alpha-aluminium oxide (#167), H_{i}–Ga_{Al} complex, M_tot = 0 μ_B at q = +1, M_tot = 1 μ_B at q = 0, metastable state at q = +1 by r²SCAN (remark: one charge is never the lowest (negative U); from an extrapolated curve; such values missed their lab check) -> Franck–Condon energy E_FC in final charge state 0, from the ground-state geometry of initial charge state +1 4.03 eV
4H-SiC (P63mc), P on C's site next to Sc on Si's site, on the quasi-cubic site of C and the quasi-cubic site of Si, net spin 1 μB at charge +1 and 0 μB at charge 0 by r²SCAN (remark: such values missed their lab check) -> Franck–Condon energy E_FC in final charge state +1, from the ground-state geometry of initial charge state 0 0.17 eV, S_HR in charge state +1, from the geometry of charge state 0 2.8, effective phonon energy ħΩ in charge state +1, along the +1/0 configuration coordinate 41 meV, Franck–Condon energy E_FC in final charge state 0, from the ground-state geometry of initial charge state +1 0.29 eV, S_HR in charge state 0, from the geometry of charge state +1 4.5, effective phonon energy ħΩ in charge state 0, along the +1/0 configuration coordinate 53 meV
β-silicon nitride, Hf_{Si}–C_{Si} complex, overall spin moment 1 μB when the defect charge is -1, 0 μB when it is -2 by r²SCAN (remark: it has rearranged away from the named sites; from an extrapolated curve; such values missed their lab check) -> Franck–Condon energy E_FC in final charge state -1, from the ground-state geometry of initial charge state -2 2.77 eV
cubic carbon (#227), point defect W_{C}, overall spin moment 1 μB when the defect charge is +1, 2 μB when it is 0 by HSE (remark: such values missed their lab check) -> Franck–Condon energy E_FC in final charge state +1, from the ground-state geometry of initial charge state 0 0.07 eV, S_HR in charge state +1, from the geometry of charge state 0 1.0, effective phonon energy ħΩ in charge state +1, along the +1/0 configuration coordinate 69 meV, Franck–Condon energy E_FC in final charge state 0, from the ground-state geometry of initial charge state +1 0.08 eV, S_HR in charge state 0, from the geometry of charge state +1 1.1, effective phonon energy ħΩ in charge state 0, along the +1/0 configuration coordinate 78 meV
monoclinic hafnium dioxide (#14), V_{O}–Al_{Hf} complex, O site, CN = 4 (Hf), d_avg = 2.20 Å, M = 0 μB (q = -1), 1 μB (q = -2) by r²SCAN (remark: the pair isn't bound at some charges; one charge would lose its carrier to a band; from an extrapolated curve; such values missed their lab check) -> Franck–Condon energy E_FC in final charge state -2, from the ground-state geometry of initial charge state -1 0.60 eV, S_HR in charge state -2, from the geometry of charge state -1 15
monoclinic gallia, point defect Be_{Ga}, Ga site, CN = 4 (O), d_avg = 1.84 Å, M = 1 μB (q = 0), 0 μB (q = -1) by HISS (remark: such values missed their lab check) -> Franck–Condon energy E_FC in final charge state 0, from the ground-state geometry of initial charge state -1 1.72 eV, S_HR in charge state 0, from the geometry of charge state -1 43, effective phonon energy ħΩ in charge state 0, along the 0/-1 configuration coordinate 36 meV, Franck–Condon energy E_FC in final charge state -1, from the ground-state geometry of initial charge state 0 1.80 eV, S_HR in charge state -1, from the geometry of charge state 0 39, effective phonon energy ħΩ in charge state -1, along the 0/-1 configuration coordinate 43 meV
wurtzite AlN (P63mc), Ca on Al's site next to a vacancy of N, net spin 0 μB at charge 0 and 1 μB at charge -1 by HSE (remark: such values missed their lab check) -> Franck–Condon energy E_FC in final charge state 0, from the ground-state geometry of initial charge state -1 0.81 eV, S_HR in charge state 0, from the geometry of charge state -1 15, effective phonon energy ħΩ in charge state 0, along the 0/-1 configuration coordinate 46 meV, Franck–Condon energy E_FC in final charge state -1, from the ground-state geometry of initial charge state 0 0.80 eV, S_HR in charge state -1, from the geometry of charge state 0 14, effective phonon energy ħΩ in charge state -1, along the 0/-1 configuration coordinate 47 meV
α-quartz SiO2 (P3221), Ge on Si's site next to a vacancy of O, net spin 1 μB at charge +1 and 0 μB at charge 0, in a metastable form at charge +1 by HSE (remark: one charge is never the lowest (negative U); such values missed their lab check) -> Franck–Condon energy E_FC in final charge state +1, from the ground-state geometry of initial charge state 0 1.34 eV, S_HR in charge state +1, from the geometry of charge state 0 44, effective phonon energy ħΩ in charge state +1, along the +1/0 configuration coordinate 24 meV, Franck–Condon energy E_FC in final charge state 0, from the ground-state geometry of initial charge state +1 2.30 eV, S_HR in charge state 0, from the geometry of charge state +1 47, effective phonon energy ħΩ in charge state 0, along the +1/0 configuration coordinate 44 meV
zircon-type ZrSiO4, point defect N_{O}, M_tot = 1 μ_B at q = +2, M_tot = 0 μ_B at q = +1, metastable state at q = +1 by r²SCAN (remark: one charge is never the lowest (negative U); the same atoms are lower as another defect; from an extrapolated curve; such values missed their lab check) -> Franck–Condon energy E_FC in final charge state +2, from the ground-state geometry of initial charge state +1 1.07 eV, S_HR in charge state +2, from the geometry of charge state +1 19
antiferrodistortive strontium titanium oxide, point defect Mg_{Ti}, M_tot = 0 μ_B at q = 0, M_tot = 1 μ_B at q = -1, metastable state at q = -1 by HSE (remark: one charge is never the lowest (negative U); depends on the cell's size; may include a distortion of the host itself; from an extrapolated curve; such values missed their lab check) -> Franck–Condon energy E_FC in final charge state 0, from the ground-state geometry of initial charge state -1 4.03 eV, Franck–Condon energy E_FC in final charge state -1, from the ground-state geometry of initial charge state 0 4.23 eV
cubic scandium(III) oxide (#206), point defect V_{O}, overall spin moment 0 μB when the defect charge is +2, 1 μB when it is +1 by DD-r2SCAN (remark: such values missed their lab check) -> Franck–Condon energy E_FC in final charge state +2, from the ground-state geometry of initial charge state +1 1.17 eV, S_HR in charge state +2, from the geometry of charge state +1 24, effective phonon energy ħΩ in charge state +2, along the +2/+1 configuration coordinate 42 meV, Franck–Condon energy E_FC in final charge state +1, from the ground-state geometry of initial charge state +2 1.17 eV, S_HR in charge state +1, from the geometry of charge state +2 24, effective phonon energy ħΩ in charge state +1, along the +2/+1 configuration coordinate 44 meV
silicon, N_{i}–As_{Si} complex, overall spin moment 0 μB when the defect charge is +2, 1 μB when it is +1 by HSE (remark: one charge is never the lowest (negative U); the pair isn't bound at some charges; such values missed their lab check) -> Franck–Condon energy E_FC in final charge state +2, from the ground-state geometry of initial charge state +1 0.15 eV, S_HR in charge state +2, from the geometry of charge state +1 6.4, effective phonon energy ħΩ in charge state +2, along the +2/+1 configuration coordinate 23 meV, Franck–Condon energy E_FC in final charge state +1, from the ground-state geometry of initial charge state +2 0.10 eV, S_HR in charge state +1, from the geometry of charge state +2 4.2, effective phonon energy ħΩ in charge state +1, along the +2/+1 configuration coordinate 24 meV
bixbyite indium sesquioxide, point defect Te_{O}, M_tot = 0 μ_B at q = +6, M_tot = 1 μ_B at q = +5, metastable state at q = +6 by r²SCAN (remark: it has rearranged away from the named sites; a lower state was found; one charge is never the lowest (negative U); an unsure charge correction; from an extrapolated curve; such values missed their lab check) -> Franck–Condon energy E_FC in final charge state +5, from the ground-state geometry of initial charge state +6 1.48 eV
CuAu-type In0.5Ga0.5As, point defect Cr_{Ga}, overall spin moment 3 μB when the defect charge is 0, 4 μB when it is -1 by DD-r2SCAN (remark: such values missed their lab check) -> Franck–Condon energy E_FC in final charge state 0, from the ground-state geometry of initial charge state -1 0.15 eV, S_HR in charge state 0, from the geometry of charge state -1 12, effective phonon energy ħΩ in charge state 0, along the 0/-1 configuration coordinate 11 meV, Franck–Condon energy E_FC in final charge state -1, from the ground-state geometry of initial charge state 0 0.14 eV, S_HR in charge state -1, from the geometry of charge state 0 11, effective phonon energy ħΩ in charge state -1, along the 0/-1 configuration coordinate 11 meV
monoclinic IGZO (#10), Zn_{Ga}–W_{In} complex, ordered cation arrangement, at the In site with 6 O nearest neighbours, mean distance 2.19 Å, net magnetization 0 μB in charge state +2 and 1 μB in charge state +1 by r²SCAN (remark: such values missed their lab check) -> Franck–Condon energy E_FC in final charge state +2, from the ground-state geometry of initial charge state +1 0.94 eV, S_HR in charge state +2, from the geometry of charge state +1 44, effective phonon energy ħΩ in charge state +2, along the +2/+1 configuration coordinate 17 meV, effective phonon energy ħΩ in charge state +1, along the +2/+1 configuration coordinate 16 meV, emission linewidth at 0 K for hole capture by the +1 charge state 0.35 eV
2H-MoS2 (P63/mmc), interstitial H, net spin 0 μB at charge +1 and 1 μB at charge 0 by DD-r2SCAN (remark: such values missed their lab check) -> Franck–Condon energy E_FC in final charge state +1, from the ground-state geometry of initial charge state 0 0.65 eV
tetragonal germanium oxide, point defect Cd_{Ge}, overall spin moment 2 μB when the defect charge is 0, 1 μB when it is -1 by HSE (remark: such values missed their lab check) -> Franck–Condon energy E_FC in final charge state 0, from the ground-state geometry of initial charge state -1 0.68 eV, S_HR in charge state 0, from the geometry of charge state -1 9.4, effective phonon energy ħΩ in charge state 0, along the 0/-1 configuration coordinate 60 meV, Franck–Condon energy E_FC in final charge state -1, from the ground-state geometry of initial charge state 0 0.72 eV, S_HR in charge state -1, from the geometry of charge state 0 9.7, effective phonon energy ħΩ in charge state -1, along the 0/-1 configuration coordinate 65 meV
rutile TiO2 (P42/mnm), Re on Ti's site, net spin 3 μB at charge 0 and 4 μB at charge -1 by HISS (remark: the spin is unsure; depends on the cell's size; such values missed their lab check) -> Franck–Condon energy E_FC in final charge state 0, from the ground-state geometry of initial charge state -1 1.09 eV, S_HR in charge state 0, from the geometry of charge state -1 16, effective phonon energy ħΩ in charge state 0, along the 0/-1 configuration coordinate 64 meV, effective phonon energy ħΩ in charge state -1, along the 0/-1 configuration coordinate 60 meV
h-boron nitride, point defect Al_{B}, overall spin moment 0 μB when the defect charge is 0, 1 μB when it is -1 by r²SCAN (remark: one charge is never the lowest (negative U); such values missed their lab check) -> Franck–Condon energy E_FC in final charge state 0, from the ground-state geometry of initial charge state -1 1.86 eV